Simulation summary

| formula | space group | functional | lowest ω_opt(Γ) (< 0 if imaginary) [1/cm] | direction-averaged optical dielectric constant | polarization-averaged long-wavelength refractive index | extraordinary minus ordinary refractive index |
|---|---|---|---|---|---|---|
| normal spinel Mg₂O₄Sn | Fd3̄m | GGA-PBEsol | 145.4 | 3.867 | 1.967 | 0.000 |